Simulation summary

At the DD-PBE0 on HSE06 geometries level, the Be-B pair (BeSi–BC) in 4H-carborundum (4H polytype, charge 0, spin 1/2, on the hexagonal site of Si and the quasi-cubic site of C, about Cs symmetry, nucleus: C with 4 Si at 1.87 to 1.90 Å, 3.12 Å from the atom with the most spin, mean of 2 alike) (remark: this charge is never the stable one; probably depends on the cell's size) shows a carbon-13 contact hyperfine coupling of 2.66 MHz, a ¹³C anisotropic hyperfine parameter b (A∥ = a + 2b) of 4.32 MHz and a ∫(ρ↑ − ρ↓) dV over the atom's Voronoi cell of 0.038 electrons.

At the r²SCAN on HSE06 geometries level, the N-Be pair (NC–BeC) in diamond (carbon) (charge 0, spin 1/2, about Cs symmetry, nucleus: C with 4 C at 1.49 to 1.55 Å, 1.49 Å from the atom with the most spin) (remark: in a test radical the isotropic part was over 25% off the all-electron value) shows a carbon-13 contact hyperfine coupling of -10.5 MHz and a ¹³C anisotropic hyperfine parameter b (A∥ = a + 2b) of 1.87 MHz.

According to DD-PBE0 on HSE06 geometries, the H-C pair (H_{i}–C_{O}) in polar orthorhombic hafnium(IV) oxide [#29] (charge 0, spin 1/2, on the O site with 3 Hf at a mean 2.10 Å, about C1 symmetry, nucleus: C with 1 H at 1.10 Å and 3 Hf at 2.14 to 2.29 Å, part of the defect and with the most spin) (remark: this charge is never the stable one; the electron may be partly the host's own) has a carbon-13 contact hyperfine coupling of 37.7 MHz, a ¹³C anisotropic hyperfine parameter b (A∥ = a + 2b) of 62.4 MHz and a ∫(ρ↑ − ρ↓) dV over the atom's Voronoi cell of 0.651 electrons.

At the PBEsol on HSE06 geometries level, C on Al's site next to Ga on Al's site in α-Al2O3 [R-3c] (charge 0, spin 1/2, about C1 symmetry, nucleus: C with 3 O at 1.38 to 1.39 Å, part of the defect and with the most spin) (remark: this charge is never the stable one) shows a carbon-13 contact hyperfine coupling of 316 MHz, a ¹³C anisotropic hyperfine parameter b (A∥ = a + 2b) of 72.8 MHz and a ∫(ρ↑ − ρ↓) dV over the atom's Voronoi cell of 0.615 electrons.